Computed values

We ran PBEsol on amorphous Co50Ta50 (melt-quenched, begun with parallel moments) (remark: a learned potential made the glass) and found that its average absolute atomic magnetic moment is 0.01 Bohr magnetons and its maximum atomic magnetic moment magnitude is 0.54 Bohr magnetons. We ran RPBE ΔSCF on r2SCAN+rVV10 geometries on a surface Cu atom (bonded to 9 Cu, and to 2 C of the adsorbate; 0.1 Å above the adsorbate-free surface's top heavy atom; one of 2 alike) beside reacted LaCp3 (split into C10H10La (on Cu) and C5H5 (on Cu)) on bare Cu(111) (coverage 1.14 per nm²) (remark: its lab check passed, but had no case like this; other products may be lower) and found that its BE(Cu 2p3/2) relative to the Fermi edge with single-line experimental calibration is 932.72 eV and its Cu 2p3/2 core-level shift with respect to the substrate line is -0.09 eV. We ran transition-state theory on RPBE//r2SCAN+rVV10 on the reaction Si2H6(g) → SiH3* + SiH3* (dissociative adsorption) at the two atoms of one dimer (bare As and bare As) on clean c(4×4)β surface of AlAs(001) (dimer at the middle position of its block, surface cell of 1.28 nm²) (remark: r2SCAN+rVV10 missed its lab check on barriers) and found that its log10(r/s⁻¹) per free site from the gas at 1 Torr and 400 °C is -13.3, its log10(r/s⁻¹) per free site from the gas at 1 Torr and 550 °C is -10.4 and its log10(r/s⁻¹) per free site from the gas at 1 Torr and 700 °C is -8.3. We ran rev-vdW-DF2 on PtF6 adsorbed on Si-terminated PtSi(011) (axes b < a < c) precovered with 5.7 Cl per nm² (1.58 nm² cell) (remark: this method missed its lab check on clean surfaces; the surface itself rearranges; the layer rearranges into a higher form than its reference, and a lower one may exist; an adsorbed state may be short-lived; it may split as it lands) and found that its adsorption energy penalty vs. the clean surface (positive = weaker binding) is 2.18 eV.